Computed values

We ran r2SCAN+rVV10 shifted to the HSE06 gap on NH₄B₆PO₁₀(OH)₄·H₂O [P1̄, triclinic] and found that its photon energy at which the direct absorption coefficient reaches 1 μm⁻¹ is 8.65 eV, its calculated absorption threshold measured from the band-gap energy is 0.74 eV, its photon energy at which the direct absorption coefficient reaches 10 μm⁻¹ is 9.75 eV, its α_direct at λ = 589 nm is 0.00 per μm and its limiting efficiency of a 0.5-micrometre-thick solar cell based on the direct absorption spectrum is 0.0 %.

When MgSbS2Cl [C2/m] is calculated with r2SCAN+rVV10 shifted to the HSE06 gap, the photon energy at which the direct absorption coefficient reaches 1 μm⁻¹ is 3.00 eV, the calculated absorption threshold measured from the band-gap energy is 0.25 eV, the photon energy at which the direct absorption coefficient reaches 10 μm⁻¹ is 3.47 eV, the α_direct at λ = 589 nm is 0.00 per μm and the limiting efficiency of a 0.5-micrometre-thick solar cell based on the direct absorption spectrum is 4.3 %.